Computed values

compound & space group & system & functional & ΔE$_{LDA}$ vs. competing-phase mixture [meV atom⁻¹] \\
\hline
CaY2Al6 & I41/amd & compare: mixture & LDA against the same mixture relaxed again & 10 \\